Simulation summary

Σ3 (110) twist grain boundary in L12 Al3Sc
functional: PBEsol
remark: not checked against measurements; the cut leaves faces that lie above the crystal's plain ones
work of separation of the interface: 2.40 J m-2

(43-71) twin grain boundary in WC-structure TaN
functional: RPBE
remark: not checked against measurements; a lower structure may exist
work of separation of the interface: 3.18 J m-2

the Σ31 (7-32)[11-2] symmetric tilt grain boundary in bcc Mo
functional: RPBE
remark: not checked against measurements
work of separation of the interface: 3.90 J m-2

Σ43 (761)[-111] symmetric tilt grain boundary in bcc W
functional: PBEsol
remark: not checked against measurements
work of separation of the interface: 5.37 J m-2

the Σ21 (4-21)[11-2] symmetric tilt grain boundary in CsCl-type NiAl
functional: r2SCAN
remark: not checked against measurements; the cut leaves faces that lie above the crystal's plain ones
work of separation of the interface: 3.53 J m-2

fcc-Cu(111)/N/fcc-Cu(111) with an interfacial N areal density of 3 nm⁻², written bottom/top, close-packed rows ∥, the two leads aligned with each other
functional: PBEsol
remark: the same calculation in r2SCAN missed its lab check; an idealized interface
W_sep (weakest cleavage plane): 3.02 J m-2

the Σ51 (117)[1-10] symmetric tilt grain boundary in fcc Ir
functional: PBEsol
remark: not checked against measurements
work of separation of the interface: 5.06 J m-2

Σ = 29 [11-2] (423) symmetrical tilt boundary of f.c.c. aluminum
functional: RPBE
remark: not checked against measurements
work of separation of the interface: 1.23 J m-2

Σ19 (532)[-111] STGB in fcc Rh
functional: RPBE
remark: not checked against measurements
work of separation of the interface: 3.08 J m-2

the Σ35 (513)[11-2] symmetric tilt grain boundary in bcc Ta
functional: RPBE
remark: not checked against measurements; may depend on the cell's size
work of separation of the interface: 3.47 J m-2

the Σ83 (119)[1-10] symmetric tilt grain boundary in rock-salt HfN
functional: r2SCAN
remark: not checked against measurements; the cut leaves faces that lie above the crystal's plain ones; may depend on the cell's size
work of separation of the interface: 2.46 J m-2

the (31-43) twin boundary in hcp Ru
functional: r2SCAN
remark: not checked against measurements
work of separation of the interface: 4.78 J m-2

(201)[010] STGB in rutile SnO2
functional: HSE06
remark: not checked against measurements; may depend on the cell's size
work of separation of the interface: 1.30 J m-2

the Σ17 (410)[001] symmetric tilt grain boundary in fcc Ag
functional: r2SCAN
remark: not checked against measurements
work of separation of the interface: 1.60 J m-2

Σ59 (553)[1-10] symmetric tilt grain boundary in rock-salt ZrN
functional: PBEsol
remark: not checked against measurements; the cut leaves faces that lie above the crystal's plain ones
work of separation of the interface: 3.78 J m-2

Σ21 (111) twist grain boundary in diamond-cubic C
functional: r2SCAN
remark: not checked against measurements; the cut leaves faces that lie above the crystal's plain ones
work of separation of the interface: 7.02 J m-2